DFT results

Crystal, Symmetry, System, Theory, Remark, ΔE_f [eV]
zinc-blende BeSe, F-43m, "neutral Se interstitial, 54-atom cell, Se-rich", PET-OMat-S (machine-learned potential), -, 4.4
trigonal CdHg5Te6, P31m, "neutral mercury monovacancy (V(Hg)) (site 1 of 2), 36-atom cell, chemical potentials of the pure elements", PW91, doubtful: it includes the strain energy of another functional's geometry, 1.0
monoclinic Al5Ni, P2/m, "neutral nickel on the aluminum site (Ni(Al)) (next to 10 Al and 2 Ni), Al-rich environment, 36 atoms per supercell", WC, doubtful: it includes the strain energy of another functional's geometry, -0.1
orthorhombic Hf3NZn, Cmcm, "neutral native zinc interstitial (Zn(i)), 30-atom cell, chemical potentials of the pure elements", PBE, -, 3.0
triclinic AlCu, P-1, "neutral aluminum monovacancy (V(Al)) (next to 6 Al and 6 Cu), Al-rich environment, 30 atoms per supercell", PBEsol, doubtful: it includes the strain energy of another functional's geometry, 1.5
hexagonal BBeTi, P-6m2, "neutral titanium monovacancy (V(Ti)), 24-atom cell, chemical potentials of the pure elements", PW91, doubtful: it includes the strain energy of another functional's geometry, 5.5
SnSi5C4Ge2, P3m1, "neutral Ge vacancy (3-fold site), 48-atom cell, from the pure elements", SevenNet-l3i5 (machine-learned potential), doubtful: it relaxed to a cell whose proportions differ from the given one's by over 8%, -0.8
rhombohedral GeRu4Si3, R3, "neutral ruthenium monovacancy (V(Ru)) (next to 1 Ge, 6 Ru and 6 Si), 32-atom cell, chemical potentials of the pure elements", PBEsol, -, 1.6
trigonal MoNbSSe3, P3m1, "neutral sulfur monovacancy (V(S)), 24-atom cell, chemical potentials of the pure elements", PBE+D2, doubtful: it includes the strain energy of another functional's geometry, 3.4
Al4P3As, Cm, "neutral As vacancy, 32-atom cell, from the pure elements", PBEsol, -, 3.8
monoclinic Al3AsSb2, Cm, "neutral arsenic on the antimony site (As(Sb)), 30-atom cell, chemical potentials of the pure elements", PBEsol, -, -0.5
WMoS4, P-3m1, "neutral Mo vacancy, 48-atom cell, from the pure elements", r2SCAN+rVV10, doubtful: it includes the strain energy of another functional's geometry, 7.1
trigonal PRuZr, P31m, "neutral phosphorus monovacancy (V(P)) (next to 6 Ru and 3 Zr), 27-atom cell, chemical potentials of the pure elements", PBEsol, -, 2.7
rhombohedral CSi9, R3m, "neutral silicon monovacancy (V(Si)) (site 6 of 9), C-rich environment, 40 atoms per supercell", PBE, doubtful: it includes the strain energy of another functional's geometry, 2.9
rhombohedral Al2LaO6Y, R32, "neutral yttrium monovacancy (V(Y)), 40-atom cell, chemical potentials of the pure elements", PBE, -, 11.6
kotulskite (PdTe), P63/mmc, "neutral Pd vacancy, 32-atom cell, Pd-rich", PBEsol, -, 0.5
monoclinic S4Se2W3, Cm, "neutral sulfur monovacancy (V(S)) (site 3 of 4), 27-atom cell, chemical potentials of the pure elements", PET-OMat-S (machine-learned potential), doubtful: it includes the strain energy of another functional's geometry, 3.1
monoclinic Ge2IrNiPd2, P2_1/m, "neutral nickel on the germanium site (Ni(Ge)) (next to 3 Ir, 1 Ni and 5 Pd), 24-atom cell, chemical potentials of the pure elements", MACE-MPA-0 (machine-learned potential), -, 1.7
hexagonal AsIn3N2, P6_3mc, "neutral nitrogen monovacancy (V(N)) (site 2 of 2), 36-atom cell, chemical potentials of the pure elements", PBE, -, 1.0
monoclinic Ge7Si8Sn, Cm, "neutral silicon monovacancy (V(Si)) (site 2 of 8), 48-atom cell, chemical potentials of the pure elements", PBE, -, 0.5
orthorhombic Sb2Te3, Immm, "neutral antimony monovacancy (V(Sb)) (site 2 of 2), Te-rich environment, 30 atoms per supercell", LDA, doubtful: it includes the strain energy of another functional's geometry, 0.3
tetragonal CaHf2MgP4, P4/mmm, "neutral calcium on the hafnium site (Ca(Hf)), 64-atom cell, chemical potentials of the pure elements", PBE, doubtful, 0.8
rhombohedral AlAs3In3Sb, R3m, "neutral aluminum on the indium site (Al(In)), 32-atom cell, chemical potentials of the pure elements", PET-MAD-S 1.6 (machine-learned potential), -, -0.3
trigonal HfSe6Zr2, P-3m1, "neutral hafnium monovacancy (V(Hf)), 36-atom cell, chemical potentials of the pure elements", PBE+D3(BJ), -, 7.0